Within HSE06, interstitial H next to interstitial O in α-quartz SiO2 (space group P3221) (net spin 0 μB at charge +1 and 1 μB at charge 0, in a metastable form at charge 0) (remark: a lower electronic state was found; one vibration describes it poorly; such values missed their lab check) is found to have a Huang–Rhys S of the final charge state +1 after a vertical transition at the geometry of charge state 0 of 65, an effective phonon energy ħΩ in charge state +1, along the +1/0 configuration coordinate of 47 meV, a Huang–Rhys S of the final charge state 0 after a vertical transition at the geometry of charge state +1 of 130 and an effective phonon energy ħΩ in charge state 0, along the +1/0 configuration coordinate of 38 meV.
Within r2SCAN+rVV10, HfI4 adsorbed on Ru(0001), with a quarter layer of O in hcp hollows (2×2) (coverage 0.99 per nm², intact) (remark: partly dissociated, with a bond stretched by over 18%; a bond of the surface opens) is found to have a shortest bond from adsorbate Hf to surface Ru of 3.07 Å, a shortest bond from adsorbate I to surface Ru of 2.75 Å, a shortest bond from adsorbate Hf to surface O of 1.92 Å and a largest Hf-I bond length change upon adsorption of 0.489 Å.
Within LAK on r2SCAN geometries, an O atom (bonded to 1 Ga and 3 Zn; 3.94 Å from the defect) at an O vacancy holding one H (charge +1; as H on metal; the missing O was bonded to 1 In, 1 Ga and 1 Zn; nearest metals Ga at 1.7 Å, Zn at 2.0 Å, In at 2.3 Å, Ga at 2.8 Å and Ga at 3.3 Å) in a-InGaZnO4 (low density, 5.53 g/cc) (remark: such values missed their lab check; a learned potential made the glass; includes a lasting rearrangement of the glass) is found to have a C_Q(¹⁷O) of -3.98 MHz.
polar orthorhombic (space group No. 29) HfO2 co-substituted with La (12.5% of cation sites) and Ce (6.25% of cation sites) plus compensating O-site vacancies (3.12% of O sites) (unstressed, a single quasi-random Hf26La4Ce2O62 supercell, uniform P reversal in which polar and spacer layers trade places) was studied in r2SCAN+rVV10 (remark: the polar phase is strongly distorted), where its cell volume per cation at the saddle point equals 35.22 Å3 and its computed band gap (at the transition state) equals 2.1 eV.
Within r²SCAN, an In atom (bonded to 5 O; 3.60 Å from the defect) at interstitial H (charge +1; as a hydroxyl; nearest metals Zn at 2.2 Å, Zn at 2.6 Å, In at 2.6 Å, In at 2.7 Å and In at 2.8 Å) in amorphous oxide with a metal composition of In:Ga:Zn = 4:2:3 (remark: such values missed their lab check, which had only other elements; a learned potential made the glass) is found to have a ¹¹⁵In quadrupole coupling C_Q (eQV_zz/h) of -157 MHz and an electric field gradient asymmetry parameter of 0.55.
Within RPBE//rev-vdW-DF2, the reaction 2 Ru(EtCp)2(g) + 3 SiH4(g) → Ru2Si3(s) + 8/3 cyclo[C(CHCH3)CHCHCHCH](g) + 8/3 C2H4(g) + 4 CH4(g) (remark: this method missed its lab check, putting depositions too far uphill) is found to have a ΔE_el for the reaction of -4.42 eV, a Gibbs reaction energy at 200 °C, all gases at 1 bar each of -7.52 eV, a Gibbs reaction energy at 300 °C, all gases at 1 bar each of -8.25 eV and a Gibbs reaction energy at 400 °C, all gases at 1 bar each of -8.96 eV.
ZrCl4/NH-terminated TiN(111), NH filling the next N layer (adsorbed as the whole molecule, 1.08 per square nanometre) was studied in RPA@PBEsol//r2SCAN+rVV10 (remark: not checked against measurements; an idealized termination), where its adsorption energy E_ads (negative = exothermic) equals -1.44 eV.
Within r2SCAN+rVV10, a gain peak (mostly the O-H stretch of hydrogen-bonded OH bonded to two Hf; the 2nd highest in wavenumber of 3 such) in the infrared difference spectrum (after less before, reacting groups only, field normal to the surface, 20 cm-1 line width) of the step (O)2HfCl2* + H2O → (O)2HfCl(OH)* + HCl (earlier: HfCl4 binds at O-H and loses Cl as HCl, then the grafted group loses Cl as HCl to another O-H) on hydroxyl-terminated monoclinic HfO2(-111) with 2.3 terminal and 2.3 bridged OH per nm² (computational cell 1.3 nm² in area) (remark: such values missed their lab check in r2SCAN+rVV10; the product may have lower forms) is found to have a harmonic normal-mode frequency of 3152 cm-1.
Within B2GP-PLYP-D3(BJ)//ωB97X-D3(BJ), the gas-phase dissociative ionization e⁻ + OsMe → Os + CH3⁺ + 2 e⁻ (remark: not checked against measurements) is found to have a thermochemical onset at 0 K of 12.26 eV.
polar orthorhombic Hf0.5Zr0.5O2 (space group 29) with cation-site Be at 3.12% and compensating O vacancies on 1.56% of the O sublattice ((111) film, -2% biaxial strain, Zr16Hf15BeO63 SQS cell, single domain, axis 1 = long axis, axis 3 ∥ P (fluorite reference)) was studied in r²SCAN (remark: not checked against measurements), where its elastic modulus C11 equals 372 GPa, its elastic modulus C22 equals 378 GPa, its elastic modulus C33 equals 380 GPa, its elastic modulus C23 equals 123 GPa, its elastic modulus C13 equals 110 GPa and its elastic modulus C12 equals 137 GPa.
Within r2SCAN-D4//ωB97X-D3(BJ), gaseous FeCl2(CO)3 (name: tricarbonyldichloroiron) (remark: not checked against measurements; a ground state's spin is unsure) is found to have an IP_vert of 8.71 eV, an adiabatic ionization energy of 8.41 eV, an EA_v of 1.88 eV and an adiabatic electron affinity of 3.86 eV.
MoO2Cl2 adsorbed on a full inhibitor layer of hexanethiol (bound by HexSH + OH* → C6H13S* + H2O; 4.5 per nm²), less one molecule per cell, on a-Al2O3 (7.2 OH/nm²) (10 Pa gas pressure, 1.11 nm² cell) was studied in transition-state theory on optB88-vdW//r2SCAN+rVV10 (remark: not checked against measurements; one patch of a glass that a learned potential made; the slab has a lower form; with estimated vibrations), where its log10 of the equilibrium fractional coverage by the intact molecule at 400 °C, ignoring reactions equals -8.5.
Within ωB97X-D3(BJ), gaseous MoOF⁻ (triplet, anion of: fluorooxomolybdenum) is found to have a Hirshfeld partial charge on molybdenum of -0.12 e, a Hirshfeld partial charge on oxygen of -0.50 e, a Hirshfeld partial charge on fluorine of -0.39 e, a spin population (Hirshfeld) of the molybdenum atom of 2.03, a spin population (Hirshfeld) of the oxygen atom of -0.05 and a spin population (Hirshfeld) of the fluorine atom of 0.02.
a RuAl(001)/KNbO3(001)/RuAl(001) capacitor (P4mm film, Ru-terminated electrodes) under short-circuit boundary conditions (KO-terminated film of 17 cation planes, RuAl electrodes (CsCl structure) coherently strained to the film, sharp interfaces, monodomain) was studied in r2SCAN+rVV10 (remark: this method missed its lab check; the electrode is strained by up to 5.8%; sensitive to the k-mesh; carriers spilled into the film in r2SCAN+rVV10, so barriers and fields reflect a pinned band edge, not the interface; includes any change in the interface's bonding), where its Φ_n(P away from electrode) − Φ_n(P toward electrode) equals 0.44 eV, its thick-film-scaled ΔΦ_B for electrons (P away from electrode − P toward electrode) equals 0.50 eV and its effective screening length λ_eff equals 0.059 Å.
One triplet O2 molecule in borophosphosilicate glass with three B and two P to 14 Si (modelled as Si28B6P4O75) (at one cell's lowest site, centred 2.84 Å from the nearest atom of the undisturbed glass, closest contact O to O 2.89 Å) was studied in r2SCAN on r2SCAN+rVV10 geometries (remark: not checked against measurements; the glass is a bond-switching model; the search can miss sites where the gas takes an electron or reacts), where its incorporation energy relative to the isolated gas species (negative if bound) equals -0.08 eV.
Within PBEsol on HSE06 geometries, V_{N} in wurtzite aluminum nitride (space group P63mc, #186) (charge +2, spin 1/2, about C3v symmetry, nucleus: Al with 4 N at 1.88 to 1.89 Å, 3.14 Å from the atom with the most spin) (remark: the isotropic part lacks core polarization) is found to have an isotropic component of the aluminum-27 hyperfine interaction of 10.9 MHz and a ²⁷Al anisotropic hyperfine constant b (A∥ = a + 2b) of 0.46 MHz.
AlCpI2 adsorbed on Al/Ir-terminated IrAl(110) was studied in RPBE//rev-vdW-DF2 (remark: the same calculation in rev-vdW-DF2 missed its lab check on binding energies; some starts fell apart, so it may be short-lived), where its ΔG_ads (harmonic approximation, 200 °C, 10 Pa) equals -0.12 eV, its ΔG_ads (harmonic approximation, 300 °C, 10 Pa) equals 0.21 eV and its ΔG_ads (harmonic approximation, 400 °C, 10 Pa) equals 0.53 eV.
an isolated Ru atom on a single WSe2 layer (no reaction with the surface) was studied in PBEsol (remark: the same calculation in r2SCAN+rVV10 missed its lab check), where its adatom adsorption energy vs. free atom, sign chosen so that positive means bound equals 3.07 eV.
Within rev-vdW-DF2//r2SCAN+rVV10, the removal of one surface atom as MoF4(g) on clean Mo(110) surface after uptake of 7.2 F atoms/nm² (periodic surface cell, 0.84 nm² in area) (remark: not checked against measurements; an upper bound) is found to have an E_removal (easiest site found, any ligands from the surface) of 7.36 eV.
Within r²SCAN, interstitial-type H defect near the boundary of non-crystalline HfO2 on non-crystalline Al2O3 (on the a-HfO2 side, 2.3 Å from interface 2, bonds: 1 O at charge +1, 2 Hf at charge -1) (remark: one site in one model; shallow levels aren't counted; its depth differs with its charge) is found to have a thermodynamically stable charge state with E_F at the valence band maximum of amorphous HfO2 of 1 e and an equilibrium defect charge in the n-type limit, E_F = E_C of amorphous HfO2 of -1 e.
An unsupported Ø 0.75 nm nanowire with [111] axial orientation, made of PtAl (space group P213, #198) (26 atoms per unit cell, composition Al13Pt13, T = 300 K, transport along the wire axis) was studied in PBEsol + non-self-consistent spin-orbit coupling on rescaled r2SCAN geometries (remark: not checked against measurements; partly reconstructed from the ideal cut; very sensitive to the Fermi level), where its ballistic conductance G_b with E_F shifted by -0.2 eV equals 1.52 G₀, its ballistic conductance G_b with E_F shifted by -0.1 eV equals 0.638 G₀, its ballistic conductance G_b with E_F shifted by +0.1 eV equals 1.82 G₀ and its ballistic conductance G_b with E_F shifted by +0.2 eV equals 1.81 G₀.
a superlattice of alternating (110) layers of rock-salt MgO and CaO (3 and 1 cation planes in turn, stress-free, space group Pmmm, pseudocubic axes a ≤ b) was studied in PBEsol on r2SCAN+rVV10 geometries (remark: not checked against measurements), where its mean Born dynamical charge of oxygen in the a direction equals -2.09 e, its average Born effective charge of O along the b axis equals -2.09 e and its average Born effective charge of O along the c axis equals -2.13 e.
Within HSE06-D3(BJ)//r2SCAN+rVV10, the etch step (*Si)3SiH + Br2(g) → (*Si)2SiHBr + *SiBr (Br2 breaking the Si-Si back bond) on Si(111) with one H on each top Si atom (periodic surface cell, 1.15 nm² in area) (remark: not checked against measurements) is found to have an E_ads before reaction (negative = bound) of -0.35 eV.
Within r²SCAN, Al_{Ti} in anatase titanium dioxide (space group I41/amd, #141) is found to have an unpaired electron number in the q = +3 state of 0.0, an unpaired electron number in the q = +2 state of 1, an unpaired electron number in the q = +1 state of 0.0 and an unpaired electron number in the q = -1 state of 0.0.
Within r²SCAN, the P21/c monoclinic phase of HfO2 with Sn dopants occupying 3.12% of cation sites (zero pressure, one Hf31SnO64 SQS) (remark: not checked against measurements) is found to have an E − E_Pca2_1 of -59.4 meV per formula unit.
The removal of one surface atom as ZnF2(g) on hydroxylated (0001) surface of wurtzite ZnO with 5.6 nm⁻² bridging OH, after F-for-OH exchange of 1.8 nm⁻² (periodic surface cell, 1.08 nm² in area) was studied in HSE06//r2SCAN+rVV10 (remark: not checked against measurements; an upper bound; the polar slab has an unscreened field), where its E_removal (easiest site found, any ligands from the surface) equals 3.88 eV.
Within r²SCAN, an O atom (bonded to 2 In and 1 Zn; 3.67 Å from the defect) at interstitial H (charge -1; as a hydroxyl; nearest metals Zn at 2.3 Å, Zn at 2.4 Å, In at 2.5 Å, In at 2.7 Å and In at 3.3 Å) in amorphous oxide with a metal composition of In:Ga:Zn = 2:1:2 (remark: not checked against measurements; a learned potential made the glass; metals trap two of the electrons, and in HSE06 such forms are almost never as stable as charge +1; includes a lasting rearrangement of the glass; without the cell's charged background, about 0.2 eV higher per unit of positive charge; with the core hole its sign may differ) is found to have an O 1s binding energy shift in the initial-state approximation, relative to the O mean in the pristine film of 0.10 eV and an O 1s binding energy shift without final-state effects, relative to the same atom in the absence of the defect of 0.64 eV.
Within HSE06-D3(BJ)//r2SCAN+rVV10, the etch step (*NH)(*O)SiF2 + HF(g) → (*O)SiF3···*NH2 (HF adding across the Si-N back bond; once the site has reacted with 1 HF) on a-Si2N2O slab carrying 1.7 NH2, 3.4 OH and 3.4 NH per nm² of surface (initial-state bond distances at the Si site: 1.58 and 1.60 Å to F, 1.62 Å to O, 1.68 Å to N, surface cell of 1.18 nm²) (remark: not checked against measurements; its edge-sharing tetrahedra may be unusually reactive; one patch of a glass that a learned potential made; one site of one small amorphous model; the surface is metastable, as it has a lower form) is found to have a ΔE (separated reactants → product) of -0.36 eV.
gaseous YCl2(NH2) was studied in PBE0-D3(BJ), where its d(Y-Cl), centre to ligand equals 2.461 Å, its d(Y-N), centre to ligand equals 2.097 Å, its intrinsic atomic orbital (IAO) charge of the central Y atom equals 1.33 e and its q(Y) of the central atom from Bader analysis equals 2.15 e.
L12 ScPd3 (space group Pm-3m, #221) was studied in r²SCAN (remark: not checked against measurements), where its squared intraband plasma frequency in energy units, ħ²ω_p² equals 24.1 eV².
Lu-substituted rutile TiO2 with interstitial hydrogen (8-f.u. supercell, 1 Lu_Ti, 1 H_i) (energetically preferred among sampled configurations, mechanically free, P1 structure) was studied in HSE06 on r2SCAN+rVV10 geometries (remark: not checked against measurements; 4f levels left out), where its computed band gap equals 3.7 eV.
the reaction CH3OH* → CH2OH* + H* on Rh(111) precovered with 3.0 CH2CHCH2 per nm² (1.01 nm² cell) was studied in harmonic transition-state theory on r2SCAN+rVV10//rev-vdW-DF2 (remark: the same calculation in rev-vdW-DF2 missed its lab check on clean surfaces' barriers; the slab's lower magnetic state isn't used), where its log10(k_1/s⁻¹), forward step, T = 200 °C equals 6.3, its log10(k_1/s⁻¹), forward step, T = 300 °C equals 7.2, its log10(k_1/s⁻¹), forward step, T = 400 °C equals 7.8 and its 300 °C reverse rate constant per site at unit coverages, log10(k/s⁻¹) equals 6.2.